Task: estimate the r2SCAN+rVV10 result for the ligand transfer O* + CF4 → O-CF3* + F*, which hands F to a top Sn atom (originally bonded to 5 O) on bare rutile SnO2(110) (1.29 nm² cell) (remark: sensitive to the slab's thickness).
Answer: product-state length of the new F-Sn bond 1.92 Å and product-state length of the new C-O bond 1.34 Å